Calculated properties

At the HSE06+BSE level, monoclinic C2F6Se [P21/m, no. 11] (P = 4.5 GPa) shows a binding energy of the lowest direct exciton of 2.878 eV. At the AM05+U+SOC level, orthorhombic YCoAlGa [Cmc21, no. 36] shows a calculated band gap of 0.00 eV. At the MACE-MPA-0 (machine-learned potential) level, tetragonal YFeIrSi2 [I-4m2, no. 119] shows an elastic constant C44 of 84.16 GPa, a Poisson's ratio (Hill average) of 0.273, a longitudinal speed of sound in a polycrystal of 5.729 km/s, a transverse speed of sound in a polycrystal of 3.199 km/s and an elastic Debye temperature of 421.6 K. According to optPBE-vdW, monoclinic MgNi2O3 [C2/c, no. 15] (remark: not the ground state) has a density of states within about 0.4 eV of the Fermi level of 0.290 states/eV per atom, a spin polarisation near the Fermi level of -11.30 % and a largest spin moment on one atom of 1.551 μB. According to vdW-DF-C09, rhombohedral GeBi2Te4 [R-3m, no. 166] ((10-10) biaxial strain, ε = -1%) has a hole mass (harmonic mean over directions) of 0.048 m_e, an energy relative to the unstrained cell of 1.852 meV/atom and a mean in-plane stress, positive in tension of -0.813 GPa. At the DFT-HSE06 level, trigonal SnCd3STe3 [P3m1, no. 156] ((11-20) biaxial strain, ε = +0.8%) shows a volume of 34.3 Å³/atom. At the DFT-PBEsol level, rhombohedral Sn2InN [R3m, no. 160] shows a formation energy of 0.18 eV/atom. According to MACE-MPA-0 (machine-learned potential), cubic Sr2RuAlO6 [Fm-3m, no. 225] ((001) biaxial strain, ε = -1%) (remark: not the ground state) has a volume of 11.7 Å³/atom.